Simulation summary

compound & system & functional & remark & result \\
\hline
hydroxylated hexagonal La$_2$O$_3$(0001) (10.0 OH/nm²) & Cl atom (bonded to Hf, and to La of the surface) of intact adsorbed HfCl4, coverage 0.83 per nm² & HSE06 ΔSCF on r2SCAN+rVV10 geometries & not checked against measurements; one of several forms of this termination; the surface is metastable, as it has a lower form; a bond of the surface opens; a little less sure, as it converged slowly & ΔBE(Cl 2p3/2) vs. Cl bonded to Hf in HfCl$_4$(g) -3.74 eV \\
β-Si3N4(10-10) with 4.5 NH2 and 4.5 NH per nm² & Cl atom (bonded to Zr; one of 2 alike) of intact adsorbed ZrCl4, coverage 0.76 per nm² & r2SCAN ΔSCF on r2SCAN+rVV10 geometries & not checked against measurements & ΔBE(Cl 2p3/2) vs. Cl bonded to Zr in ZrCl$_4$(g) -3.76 eV; initial-state term of ΔE$_B$(Cl 2p3/2) relative to Cl attached to Zr in ZrCl$_4$ gas -2.77 eV; final-state effect on the Cl 2p3/2 core-electron binding energy shift from Cl bonded to Zr in gaseous ZrCl$_4$ -0.99 eV \\
Ir(111), with a quarter layer of O in fcc hollows (2×2) & Cl atom (bonded to W; Cl-W 2.30 Å) of intact adsorbed WOCl4, coverage 0.98 per nm² & r2SCAN ΔSCF on r2SCAN+rVV10 geometries & not checked against measurements; partly dissociated, with a bond stretched by over 18%; at best metastable, as a reacted form is lower; a bond of the surface opens & ΔBE(Cl 2p3/2) vs. Cl bonded to W in WOCl$_4$(g) (adsorbate-free surface work function Φ added) -2.67 eV; Cl 2p3/2 BE shift, initial-state part (adsorbate-free surface WF added, reference: Cl bonded to W in gas-phase WOCl$_4$) -0.93 eV; Cl 2p3/2 BE shift due to final-state effects, referenced to Cl bound to W in WOCl$_4$ vapor (WF of the adsorbate-free surface added to the BE) -1.74 eV \\
gaseous chlorine monofluoride (ClF) & Cl atom (bonded to F), isolated molecule & all-electron r2SCAN ΔSCF on r2SCAN+rVV10 geometries & - & ΔBE(Cl 2p3/2) vs. Cl bonded to H in HCl(g) 1.92 eV \\
bare MgO(100) & Cl atom (in Cl3Ti; bonded to Ti; Cl-Ti 2.27 Å) of the adsorbed product of the step TiCl4 → TiCl3* + Cl*, coverage 0.71 per nm² & r2SCAN ΔSCF on r2SCAN+rVV10 geometries & not checked against measurements; the product may have lower forms & ΔBE(Cl 2p3/2) vs. Cl bonded to Ti in TiCl$_4$(g) -3.30 eV; initial-state term of ΔE$_B$(Cl 2p3/2) relative to Cl attached to Ti in TiCl$_4$ gas -2.33 eV; final-state effect on the Cl 2p3/2 core-electron binding energy shift from Cl bonded to Ti in gaseous TiCl$_4$ -0.97 eV \\
half-monolayer (2×1) phase of O in triply coordinated sites on Mo(110) & Cl atom (in Cl4W; bonded to W, and to 2 Mo of the surface) of reacted WCl5 (split into Cl4W (on Mo and O) and Cl (on Mo)), coverage 0.89 per nm² & PBEsol ΔSCF on r2SCAN+rVV10 geometries & not checked against measurements; other products may be lower & ΔBE(Cl 2p3/2) vs. Cl bonded to H in HCl(g) (adsorbate-free surface work function Φ added) -3.07 eV \\
InGaZnO$_4$ (amorphous, 6.9 surface OH per nm²) & Cl atom (in Cl2HOSi; bonded to Si; one of 2 alike) of the adsorbed product of the step O-SiCl3* + H2O → O-SiCl2(OH)* + HCl (earlier: SiCl4 binds at O-H and loses Cl as HCl), coverage 0.86 per nm² & HSE06 ΔSCF on r2SCAN+rVV10 geometries & not checked against measurements; one small patch, and a learned potential made the glass; the surface is metastable, as it has a lower form; the product may have lower forms & ΔBE(Cl 2p3/2) vs. Cl bonded to Si in SiCl$_4$(g) -1.64 eV \\
bare Co(0001) slab & Cl atom (bonded to Ta) of intact adsorbed TaCl5, coverage 1.19 per nm² & PBEsol ΔSCF on r2SCAN+rVV10 geometries & not checked against measurements; a charge-transfer final state, so the main line may lie higher & ΔE$_B$(Cl 2p3/2) + Φ(adsorbate-free surface), relative to the average over 5 Cl bonded to Ta in gaseous TaCl$_5$ -3.04 eV \\
F/a-HfO$_2$ at 6.7 F atoms nm⁻² & Cl atom (bonded to Al, and to Hf of the surface; one of 2 alike) of intact adsorbed AlCl3, coverage 0.84 per nm² & HSE06 ΔSCF on r2SCAN+rVV10 geometries & not checked against measurements; one small patch, and a learned potential made the glass; the surface is metastable, as it has a lower form & ΔBE(Cl 2p3/2) vs. Cl bonded to Al in AlCl$_3$(g) -0.48 eV \\
hydroxylated monoclinic ZrO$_2$($\bar{1}$11) surface (4.5 bridging OH/nm²) & Cl atom (bonded to Al, and to Zr of the surface; accepting an H bond from O) of intact adsorbed AlCl3, coverage 0.75 per nm² & r2SCAN ΔSCF on r2SCAN+rVV10 geometries & not checked against measurements; a bond of the surface opens & ΔBE(Cl 2p3/2) vs. Cl bonded to Al in AlCl$_3$(g) -2.56 eV; initial-state term of ΔE$_B$(Cl 2p3/2) relative to Cl attached to Al in AlCl$_3$ gas -0.93 eV; final-state effect on the Cl 2p3/2 core-electron binding energy shift from Cl bonded to Al in gaseous AlCl$_3$ -1.63 eV \\
bare W(110) slab & Cl atom (bonded to 3 W of the surface; one of 3 alike) of the adsorbed product of the step TiCl2* → TiCl* + Cl* (earlier: TiCl4 dissociates at its bond to Cl, then the fragment gives Cl to the face), coverage 0.88 per nm² & r2SCAN ΔSCF on r2SCAN+rVV10 geometries & not checked against measurements; the product may have lower forms & ΔBE(Cl 2p3/2) vs. Cl bonded to Ti in TiCl$_4$(g) (adsorbate-free surface work function Φ added) -1.52 eV; Cl 2p3/2 BE shift, initial-state part (adsorbate-free surface WF added, reference: Cl bonded to Ti in gas-phase TiCl$_4$) 1.18 eV; Cl 2p3/2 BE shift due to final-state effects, referenced to Cl bound to Ti in TiCl$_4$ vapor (WF of the adsorbate-free surface added to the BE) -2.70 eV \\
bare Cu(100) & Cl atom (in Cl3Si; bonded to Si) of reacted SiCl4 (split into Cl3Si (on Cu) and Cl (on Cu)), coverage 0.99 per nm² & r2SCAN ΔSCF on r2SCAN+rVV10 geometries & not checked against measurements; other products may be lower & ΔBE(Cl 2p3/2) vs. Cl bonded to Si in SiCl$_4$(g) (adsorbate-free surface work function Φ added) -2.85 eV; Cl 2p3/2 BE shift, initial-state part (adsorbate-free surface WF added, reference: Cl bonded to Si in gas-phase SiCl$_4$) -0.58 eV; Cl 2p3/2 BE shift due to final-state effects, referenced to Cl bound to Si in SiCl$_4$ vapor (WF of the adsorbate-free surface added to the BE) -2.27 eV \\
bare AlN(10-10) & Cl atom (in Cl4Si2; bonded to Si, and to Al of the surface; one of 2 alike) of reacted Si2Cl6 (split into Cl4Si2 (on Al and N) and 2 × Cl (on Al)), coverage 1.08 per nm² & PBEsol ΔSCF on r2SCAN+rVV10 geometries & not checked against measurements; other products may be lower & ΔBE(Cl 2p3/2) vs. Cl bonded to Si in Si$_2$Cl$_6$(g) -0.94 eV \\
clean Si-Co-Si trilayer-terminated CoSi$_2$(111) & Cl atom (in Cl2MoO; bonded to Mo) of reacted MoOCl4 (split into Cl2MoO (on Co and Si), Cl (on Si) and Cl (on Co and Si)), coverage 0.91 per nm² & RPBE ΔSCF on r2SCAN+rVV10 geometries & not checked against measurements; other products may be lower & ΔBE(Cl 2p3/2) vs. Cl bonded to Mo in MoOCl$_4$(g) (adsorbate-free surface work function Φ added) -2.81 eV \\
gaseous sulfuryl chloride (SO2Cl2) & Cl atom (bonded to S; one of 2 alike), isolated molecule & all-electron r2SCAN ΔSCF on r2SCAN+rVV10 geometries & - & ΔBE(Cl 2p3/2) vs. Cl bonded to H in HCl(g) -0.07 eV \\
SiO$_2$ (amorphous, 4.1 surface OH per nm²) & Cl atom (in Cl2Ta; bonded to Ta) of the adsorbed product of the step O-H* + (O)2TaCl3* → (O)3TaCl2* + HCl (earlier: TaCl5 binds at O-H and loses Cl as HCl, then the grafted group loses Cl as HCl to another O-H), coverage 0.69 per nm² & HSE06 ΔSCF on r2SCAN+rVV10 geometries & not checked against measurements; one small patch, and a learned potential made the glass; the surface is metastable, as it has a lower form; the product may have lower forms & Cl 2p3/2 chemical shift referenced to gas-phase TaCl$_5$, mean of 5 Cl bonded to Ta -0.17 eV \\